Calculated properties

cobalt monosilicide [P2_13], hydrogen interstitial (H_{i}), in equilibrium with H2 at 1 bar, compound phases excluded
functional: r²SCAN+rVV10 on rescaled r²SCAN geometries
remark: not checked against measurements
log10 of the solubility in H atoms per host atom (100 °C): -15.5
log10 of the solubility in H atoms per host atom (400 °C): -10.3
log10 of the solubility in H atoms per host atom (800 °C): -7.9